Relaxed structures from a DFT study of SiH2Cl2 adsorbed on bare rutile GeO2(110)

They can include metastable forms and reference structures, such as a clean host or a free molecule. Learned potentials proposed many of the starting structures, and made any amorphous part.

A slab (Cl2Ge48H2O96Si), relaxed in r2SCAN+rVV10 with the first 72 atoms held:
149
Lattice="10.6193 0 0 3.3333 10.0826 0 0 0 33" pbc="T T F"
O 6.471 0.84 5
O 8.796 2.521 5
O 11.121 4.201 5
O 2.828 5.881 5
O 5.153 7.562 5
O 7.479 9.242 5
Ge 5.308 0 6.067
Ge 7.633 1.681 6.067
Ge 9.959 3.361 6.067
Ge 12.284 5.041 6.067
Ge 3.99 6.722 6.067
Ge 6.316 8.402 6.067
O 8.778 0.096 6.162
O 4.163 1.584 6.163
O 11.103 1.776 6.162
O 6.489 3.264 6.163
O 2.809 3.457 6.162
O 8.814 4.944 6.163
O 5.135 5.137 6.162
O 11.139 6.625 6.163
O 7.46 6.818 6.162
O 2.846 8.305 6.163
O 9.786 8.498 6.162
O 5.171 9.986 6.163
Ge 10.618 0 6.459
Ge 2.324 1.68 6.459
Ge 4.649 3.361 6.459
Ge 6.975 5.041 6.459
Ge 9.3 6.722 6.459
Ge 11.626 8.402 6.459
O 6.47 0.84 7.44
O 8.796 2.52 7.44
O 11.121 4.2 7.44
O 2.827 5.881 7.44
O 5.153 7.561 7.44
O 7.478 9.242 7.44
O 10.617 0 8.256
O 2.323 1.68 8.256
O 4.649 3.361 8.256
O 6.974 5.041 8.256
O 9.299 6.722 8.256
O 11.625 8.402 8.256
Ge 6.47 0.84 9.282
Ge 8.795 2.52 9.282
Ge 11.121 4.2 9.282
Ge 2.827 5.881 9.282
Ge 5.152 7.561 9.282
Ge 7.478 9.242 9.282
O 8.347 0.692 9.391
O 4.593 0.988 9.39
O 10.672 2.372 9.391
O 6.918 2.668 9.39
O 2.378 4.053 9.391
O 9.244 4.349 9.39
O 4.704 5.733 9.391
O 11.569 6.029 9.39
O 7.029 7.413 9.391
O 3.276 7.71 9.39
O 9.355 9.094 9.391
O 5.601 9.39 9.39
Ge 1.161 0.84 9.512
Ge 3.486 2.52 9.512
Ge 5.811 4.201 9.512
Ge 8.137 5.881 9.512
Ge 10.462 7.562 9.512
Ge 12.788 9.242 9.512
O 10.617 -0.001 10.677
O 2.323 1.68 10.677
O 4.649 3.36 10.677
O 6.974 5.041 10.677
O 9.3 6.721 10.677
O 11.625 8.402 10.677
O 2.827 5.881 11.246
O 5.153 7.561 11.249
O 7.478 9.242 11.246
O 6.479 0.844 11.25
O 8.796 2.519 11.263
O 11.114 4.193 11.25
Ge 5.31 0.002 12.402
Ge 7.641 1.687 12.439
Ge 9.949 3.355 12.439
Ge 12.28 5.038 12.402
Ge 3.99 6.72 12.412
Ge 6.317 8.401 12.411
O 8.744 0.144 12.543
O 4.199 1.532 12.529
O 11.068 1.823 12.543
O 6.523 3.215 12.541
O 2.772 3.508 12.532
O 8.849 4.896 12.54
O 5.096 5.189 12.534
O 11.176 6.574 12.529
O 7.422 6.87 12.534
O 2.884 8.252 12.531
O 9.748 8.549 12.532
O 5.208 9.932 12.531
Ge 2.325 1.679 12.636
Ge 4.648 3.36 12.643
Ge 6.974 5.04 12.645
Ge 9.3 6.721 12.643
Ge 11.625 8.399 12.635
Ge 3.332 10.08 12.637
O 6.458 0.833 13.66
O 8.795 2.52 13.71
O 11.13 4.21 13.66
O 2.827 5.883 13.667
O 5.152 7.562 13.669
O 7.476 9.242 13.667
O 2.337 1.671 14.479
O 4.641 3.362 14.485
O 6.967 5.05 14.486
O 9.299 6.728 14.485
O 11.629 8.386 14.478
O 3.343 10.065 14.484
Ge 6.463 0.835 15.449
Ge 11.127 4.205 15.449
Ge 2.83 5.883 15.46
Ge 5.154 7.558 15.461
Ge 7.474 9.239 15.461
Ge 8.801 2.512 15.564
O 8.295 0.714 15.706
O 10.666 2.428 15.707
O 6.936 2.603 15.728
O 9.3 4.311 15.729
Ge 1.167 0.852 15.821
O 4.625 0.931 15.762
O 2.345 4.107 15.758
O 4.666 5.787 15.767
O 11.613 5.98 15.762
O 6.989 7.466 15.767
O 3.316 7.664 15.77
O 9.313 9.143 15.758
Ge 12.773 9.239 15.819
O 5.631 9.337 15.77
Ge 3.489 2.522 15.859
Ge 5.816 4.19 15.852
Ge 8.144 5.873 15.852
Ge 10.458 7.558 15.859
O 10.586 0.041 16.909
O 2.318 1.677 16.921
O 4.649 3.361 16.928
O 6.988 5.021 16.921
O 9.298 6.72 16.928
O 11.628 8.405 16.92
Cl 8.78 2.534 18.197
H 0.675 1.231 19.019
H 12.539 9.807 18.993
Si 9.863 1.01 19.229
Cl 9.465 1.526 21.175

A slab (Cl2Ge48H2O96Si), relaxed in r2SCAN+rVV10 with the first 72 atoms held:
149
Lattice="10.6193 0 0 3.3333 10.0826 0 0 0 33" pbc="T T F"
O 6.471 0.84 5
O 8.796 2.521 5
O 11.121 4.201 5
O 2.828 5.881 5
O 5.153 7.562 5
O 7.479 9.242 5
Ge 5.308 0 6.067
Ge 7.633 1.681 6.067
Ge 9.959 3.361 6.067
Ge 12.284 5.041 6.067
Ge 3.99 6.722 6.067
Ge 6.316 8.402 6.067
O 8.778 0.096 6.162
O 4.163 1.584 6.163
O 11.103 1.776 6.162
O 6.489 3.264 6.163
O 2.809 3.457 6.162
O 8.814 4.944 6.163
O 5.135 5.137 6.162
O 11.139 6.625 6.163
O 7.46 6.818 6.162
O 2.846 8.305 6.163
O 9.786 8.498 6.162
O 5.171 9.986 6.163
Ge 10.618 0 6.459
Ge 2.324 1.68 6.459
Ge 4.649 3.361 6.459
Ge 6.975 5.041 6.459
Ge 9.3 6.722 6.459
Ge 11.626 8.402 6.459
O 6.47 0.84 7.44
O 8.796 2.52 7.44
O 11.121 4.2 7.44
O 2.827 5.881 7.44
O 5.153 7.561 7.44
O 7.478 9.242 7.44
O 10.617 0 8.256
O 2.323 1.68 8.256
O 4.649 3.361 8.256
O 6.974 5.041 8.256
O 9.299 6.722 8.256
O 11.625 8.402 8.256
Ge 6.47 0.84 9.282
Ge 8.795 2.52 9.282
Ge 11.121 4.2 9.282
Ge 2.827 5.881 9.282
Ge 5.152 7.561 9.282
Ge 7.478 9.242 9.282
O 8.347 0.692 9.391
O 4.593 0.988 9.39
O 10.672 2.372 9.391
O 6.918 2.668 9.39
O 2.378 4.053 9.391
O 9.244 4.349 9.39
O 4.704 5.733 9.391
O 11.569 6.029 9.39
O 7.029 7.413 9.391
O 3.276 7.71 9.39
O 9.355 9.094 9.391
O 5.601 9.39 9.39
Ge 1.161 0.84 9.512
Ge 3.486 2.52 9.512
Ge 5.811 4.201 9.512
Ge 8.137 5.881 9.512
Ge 10.462 7.562 9.512
Ge 12.788 9.242 9.512
O 10.617 -0.001 10.677
O 2.323 1.68 10.677
O 4.649 3.36 10.677
O 6.974 5.041 10.677
O 9.3 6.721 10.677
O 11.625 8.402 10.677
O 6.468 0.844 11.266
O 8.788 2.533 11.265
O 11.11 4.211 11.263
O 2.826 5.884 11.264
O 5.158 7.556 11.265
O 7.481 9.235 11.265
Ge 5.305 0.004 12.428
Ge 7.635 1.678 12.43
Ge 9.961 3.355 12.428
Ge 1.665 5.04 12.426
Ge 3.986 6.727 12.429
Ge 6.309 8.41 12.428
O 8.744 0.151 12.549
O 2.766 3.506 12.545
O 4.194 1.531 12.555
O 11.066 1.827 12.558
O 6.522 3.221 12.575
Ge 4.638 3.356 12.609
O 8.841 4.903 12.596
Ge 6.967 5.04 12.601
O 5.101 5.187 12.564
O 11.172 6.579 12.568
Ge 9.305 6.728 12.605
O 7.427 6.862 12.588
O 2.885 8.26 12.558
Ge 11.631 8.41 12.617
O 9.749 8.547 12.561
O 5.205 9.938 12.567
Ge 10.617 0.003 12.655
Ge 2.319 1.681 12.653
O 6.47 0.838 13.703
O 8.794 2.525 13.699
O 11.117 4.204 13.695
O 2.83 5.88 13.7
O 5.162 7.555 13.702
O 7.482 9.232 13.7
O 10.616 0.013 14.526
O 2.311 1.685 14.524
O 4.606 3.348 14.47
O 9.318 6.752 14.532
O 11.646 8.435 14.481
O 6.937 5.041 14.553
Ge 6.468 0.846 15.508
Ge 8.789 2.528 15.5
Ge 11.118 4.211 15.494
Ge 2.822 5.887 15.504
Ge 5.145 7.566 15.501
Ge 7.474 9.256 15.497
Ge 5.708 4.142 15.733
Ge 8.139 5.895 15.694
O 8.303 0.762 15.822
O 4.629 0.942 15.804
O 10.613 2.458 15.828
O 6.938 2.663 15.789
O 2.331 4.114 15.818
O 9.237 4.358 15.778
O 4.691 5.767 15.811
O 11.577 6.006 15.783
O 7.025 7.421 15.848
Ge 10.554 7.631 15.765
O 3.313 7.658 15.81
O 9.321 9.118 15.828
O 5.649 9.323 15.814
Ge 1.154 0.848 15.896
Ge 3.443 2.501 15.896
Ge 12.817 9.275 15.903
O 4.647 3.36 16.935
O 11.629 8.413 16.948
O 0.009 0.015 16.988
O 2.308 1.674 16.986
O 6.965 5.037 17.029
O 9.348 6.67 16.974
H 8.984 7.154 17.731
Si 7.102 4.666 18.623
Cl 8.594 3.295 18.873
H 5.847 4.153 19.159
Cl 7.593 6.387 19.625
